Calculated properties

| formula | space group | case | method | remark | result |
|---|---|---|---|---|---|
| fluorinated wurtzite ZnO(10-10), with 11.9 F per nm² | - | ligand transfer F* + B(NMe2)3 → NMe2* + BF(NMe2)2, which hands NMe2 to a top Zn atom (originally bonded to 4 F and 1 O), 1.34 nm² cell | HSE06-D3(BJ)//r2SCAN+rVV10 | r2SCAN+rVV10 missed its lab check on barriers; a structure isn't fully relaxed; its electronic state is in doubt; other bonds change too; the path was followed in a higher electronic state; the surface is metastable, as it has a lower form | activation energy Ea, referenced to the adsorbed state 0.95 eV; saddle-point energy relative to the separated reactants 0.32 eV; reverse barrier from the adsorbed products 1.23 eV |
| wurtzite GaN | P63mc | Sc on Ga's site next to interstitial N, charge +1, spin 1, about Cs symmetry, nucleus: Ga with 4 N at 1.95 to 1.96 Å, 3.62 Å from the atom with the most spin | PBEsol on HSE06 geometries | the isotropic part lacks core polarization | gallium-69 contact hyperfine constant -5.81 MHz; ⁶⁹Ga anisotropic hyperfine parameter b (A∥ = a + 2b) 0.43 MHz |
| hydroxylated (101) surface of α-cristobalite SiO2, 4.9 OH nm⁻², all single silanols | - | reaction O-WCl4* + ZnEt2 → O-WEtCl3* + ZnEtCl (ligand swap with a co-reactant; following O-H* + WCl5 → O-WCl4* + HCl; the grafted W is bonded to one O and one OH of the surface), 1.63 nm² slab cell | HSE06-D3(BJ)//r2SCAN+rVV10 with a ωB97M-V cluster correction | not checked against measurements | precursor-state adsorption energy before reaction (negative = bound) -0.81 eV; energy of the separated products relative to the separated reactants -0.81 eV; energy of reaction from isolated reactants to adsorbed products, before any product desorbs -1.66 eV; desorption energy of the gas-phase product 0.84 eV |
| amorphous In-Ga-Zn oxide (In:Ga:Zn = 2:1:3) | - | O atom (bonded to 3 In and 1 Zn; 3.55 Å from the defect) at an O vacancy with one H 2.2 Å away (charge -1; as H on metal; the missing O was bonded to 1 Ga and 2 Zn; the metals nearest to the vacant site are In at 1.6 Å, In at 1.8 Å, Ga at 2.5 Å, Zn at 2.6 Å and Zn at 3.2 Å) | HSE06 on r2SCAN geometries | such values missed their lab check; a learned potential made the glass; the structure isn't a minimum in HSE06; metals trap two of the electrons, and in HSE06 such forms are almost never as stable as charge +1; includes a lasting rearrangement of the glass | ¹⁷O quadrupolar coupling constant C_Q 2.01 MHz |
| MoSi2 | I4/mmm | unsupported 2.27-nm-thick nanosheet with (110) faces, made, 10-layer slab at 300 K, current in the [1-10] direction | RPBE on rescaled r2SCAN geometries | not checked against measurements | G_ball/W (ΔEF = -0.2 eV) 5.00 G₀/nm; G_ball/W (ΔEF = -0.1 eV) 4.68 G₀/nm; G_ball/W (ΔEF = +0.1 eV) 10.1 G₀/nm; G_ball/W (ΔEF = +0.2 eV) 9.86 G₀/nm |
| Pt2Si | I4/mmm | unsupported 1.29-nm-thick nanosheet with (001) faces, made, 9-layer slab, Si-terminated on both sides | RPBE on rescaled r2SCAN geometries | - | DOS at EF 0.260 states/(eV atom) |
| amorphous InGaO_x (In/Ga = 2/1) | - | O atom (neighbours Ga at 1.80 Å (which has 4 O), Ga at 1.81 Å (4 O); 1.99 Å from the defect) at an O vacancy (charge 0; the missing O was bonded to 2 In and 1 Ga; nearest metals In at 1.7 Å, In at 1.7 Å, Ga at 2.6 Å, Ga at 3.1 Å and Ga at 3.3 Å), broadening = 1 eV, energy calibrated to expt. ZnO peak | LAK with a full core hole on r2SCAN geometries | not checked against measurements; a learned potential made the glass; it may ionize in a larger cell | cross section at the 1st of 2 maxima in the O K-edge NEXAFS spectrum 1.02 Mb; maximum cross-section σ_max of O K-edge absorption peak 2 of 2 0.46 Mb |
| monoclinic HfO2 | - | N(O)–Va(O) complex, first O site 3-coordinate by Hf, mean 2.08 Å, second O site 3-coordinate by Hf, mean 2.08 Å, spin-only moments 0 μB (charge +3) and 1 μB (charge +2), charge +2 in a higher-lying local minimum | HISS | one charge is never the lowest (negative U); the host also self-traps holes; such values missed their lab check | spectral width of the emission at T = 0 K (h⁺ capture, initial q = +2) 0.53 eV |
| borosilicate glass with four B to 15 Si (modelled as Si30B8O72) | - | one N2 molecule, at one cell's lowest site, centred 3.16 Å from the nearest atom of the undisturbed glass, closest contact N to O 3.08 Å | rev-vdW-DF2 on r2SCAN+rVV10 geometries | not checked against measurements; the glass is a bond-switching model | ΔE_sol (free gas → dissolved state, negative if exothermic) -0.27 eV |
| GaMe3 adsorbed on AlN(10-10), with one F on each top Al and one H on each top N | - | adsorbed without dissociation, 1.08/nm² | HSE06-D3//r2SCAN+rVV10 | not checked against measurements | Ead (negative values indicate attraction to the surface) -0.77 eV |
| saddle point for F diffusing into stepped Ir(211) | - | adsorbed F at 9.6 nm⁻² (7/cell), least-bound atom only, rest left on the surface, connecting its best site in the top 2.15 Å with its best site 2.15–4.3 Å into the slab | rev-vdW-DF2 | the saddle leads to a state with a displaced host atom | max. host atom displacement (combined effect of all F in the cell) 0.99 angstrom; F-induced host strain energy (supercell total for all F atoms) 4.65 eV |
| the transition state for diffusion of N into the Si-terminated NiSi2(111) surface | - | the most weakly bound atom of an adsorbed layer of 5.9 N atoms/nm² (3 per cell), with the others left on the surface, between its most stable site on the surface and that up to 2.58 Å deep | rev-vdW-DF2 | the layer reconstructs the surface, and other reconstructions may be lower; a whole plane shifted sideways, so it may depend on the slab's size; the saddle leads to a state with a displaced host atom | lower frequency of the two N modes orthogonal to the reaction coordinate in a rigid host 449 1/cm; upper transverse-mode frequency of nitrogen in the rigid-lattice approximation 636 1/cm |
| gaseous Me-amd | - | name: the neutral radical of the N,N'-dimethylacetamidinato ligand | binary-encounter-Bethe (BEB) theory on Hartree-Fock orbitals with an ωB97M-V threshold | not checked against measurements | k_ion (Maxwellian electrons, kBT = 2 eV) 3e-16 m³/s; k_ion (Maxwellian electrons, kBT = 3 eV) 2.3e-15 m³/s; k_ion (Maxwellian electrons, kBT = 5 eV) 1.6e-14 m³/s |
| O vacancy whose neighbors include 2 N in place of 2 O, near the interface of a-ZrO2 on a-Al2O3 | - | a-Al2O3 side of interface 1, d = 0.1 Å | DFT (r2SCAN) | one site in one model; a metastable level in HSE06; involves a charge at which two N have bonded as N2 or its anion; a nearby site is lower; a lower state of another sort isn't counted; the defect moves or rebonds away from this site; includes a wider rearrangement of the stack; the same calculation in HSE06 missed its lab check | +2/+1 CTL referenced to the VBM of amorphous ZrO2 2.89 eV |
| Si–Si bond cleavage in the silicon cluster model SiF3-SiF3 by HF2⁻ in aqueous solution | - | 3 additional explicit water molecules, 1 M etchant, associative mechanism | B3LYP-D4/C-PCM | this method missed its lab check | free energy rise between the two structures that determine the ωB97M-V barrier (25 °C) 45.4 kJ mol⁻¹ |
| SiMe2(NMe2)2 adsorbed on bare MgO(100) | - | adsorbed without dissociation, 0.71/nm² | r2SCAN+rVV10 | - | shortest N-Mg bond length between adsorbate and surface 2.45 angstrom; largest change in Si-N bond length on adsorption 0.052 angstrom; largest change in C-N bond length on adsorption 0.030 angstrom; largest change in Si-C bond length on adsorption -0.011 angstrom |
| surface reaction Al(CH3)2Cl* + CuCl* → Al(CH3)2Cl2* + Cu* on an Al/Cu-terminated η2-CuAl(001) slab in the b < c < a axis setting | - | - | harmonic transition-state theory on r2SCAN+rVV10//rev-vdW-DF2 | the same calculation in rev-vdW-DF2 missed its lab check on barriers | log10 of the forward rate constant in s⁻¹ at 200 °C, per site at unit coverages 1.0; log10 of the forward rate constant in s⁻¹ at 300 °C, per site at unit coverages 2.9; log10 of the forward rate constant in s⁻¹ at 400 °C, per site at unit coverages 4.2; log10 of the backward rate constant in site⁻¹ s⁻¹ at 300 °C and unit coverages 8.3 |
| gas-phase addition of HF to WOF4 to form W(OH)F5 | - | - | ωB97X-D3(BJ) | - | change in entropy from reactants to products at 298 K and 1 bar -119.3 J/(mol K); ΔZPE_rxn 6.5 kJ mol⁻¹ |
| Sn at an W site in a-W39Si23N38 | - | averaged over sites | PBEsol on r2SCAN geometries | not checked against measurements; a learned potential made the glass; only 2 sites gave a value; sites were chosen for an easy hop of the host's atom | binding energy to a neighboring W vacancy (positive = attractive) 0.50 eV |
| Zr on Si's site near the interface of orthorhombic Hf0.5Zr0.5O2(100) on amorphous SiO2 | - | 1.1 Å into the amorphous SiO2 from interface 1, at a site bonded to 4 O | hybrid DFT (HSE06) | one site in one model; a metastable level; involves a charge at which the stack's own anions bond to each other; this method missed its lab check | (+2/+1) charge transition level above the VBM of orthorhombic Hf0.5Zr0.5O2 1.88 eV; (+2/+1) thermodynamic charge transition level referenced to the conduction-band minimum of orthorhombic Hf0.5Zr0.5O2, positive downward 3.69 eV; +2/+1 CTL referenced to the VBM of amorphous SiO2 2.42 eV; (+2/+1) charge transition level below the CBM of amorphous SiO2 5.06 eV |
| Sb diffusion along the (11-21)[1-100] symmetric tilt grain boundary in hcp Ru | - | - | DFT-PBEsol | the same calculation in r2SCAN missed its lab check | Q ∥ [1-100] (incl. any defect formation) 3.36 eV; Q ∥ [11-2-6] (incl. any defect formation) 3.36 eV; activation energy in the easiest direction minus the bulk value -1.65 eV; activation enthalpy of s·δ·Dgb relative to volume diffusion, lowest-energy direction -2.24 eV |
| atomic I adsorbed on Ni/Si-terminated NiSi(111) precovered with 1.9 Me-amd per nm² | - | 1.54 nm² cell, Me-amd: N,N'-dimethylacetamidinate | RPBE//rev-vdW-DF2 | the same calculation in rev-vdW-DF2 missed its lab check on clean surfaces; the layer rearranges into a higher form than its reference, and a lower one may exist; the search may have missed a lower arrangement of the layer; the clean surface's cell may differ in width | ΔΔE_ads vs. clean surface (positive = weaker binding) 0.17 eV |
| rhombohedral LaAlO3 | R-3c | N(O)–Va(Al) complex, global-minimum configuration found for each charge state | hybrid DFT (HSE06) | rough, as the host's stress is far from linear; the supercell may bias an open shell's anisotropy; not checked against measurements | formation enthalpy change ΔHf of the defect (q = +1, EF = E_VBM) at -1.5% hydrostatic volumetric strain 105 meV; formation enthalpy change ΔHf of the defect (q = +1, EF = E_VBM) at +1.5% hydrostatic volumetric strain -126 meV; strain-induced shift in formation energy under +2% in-plane biaxial strain on (001), q = +1, EF = E_VBM -318 meV; strain-induced shift in formation energy for the lowest-energy defect orientation, uniaxial stress along [100], -1% strain, q = +1, EF = E_VBM 79 meV; strain-induced shift in formation energy for the lowest-energy defect orientation, uniaxial stress along [100], +1% strain, q = +1, EF = E_VBM -47 meV |
| surface-hydroxylated α-Al2O3(0001) with bridge-bonded OH at an areal density of 15.3 nm⁻² | - | band of the O-H stretch of hydrogen-bonded OH bonded to two Al (the lower in wavenumber of 2 such; 2 modes per cell) at the reacting site before the step O-SiMe3* + TiCl4 → O-TiCl3* + SiMe3Cl (earlier: SiMe3(NMe2) binds at O-H and loses NMe2 as HNMe2), lateral cell size 1.4 nm² | rev-vdW-DF2 | not checked against measurements | integrated IR absorption intensity per cell, polarised along the surface normal 2.0 km/mol |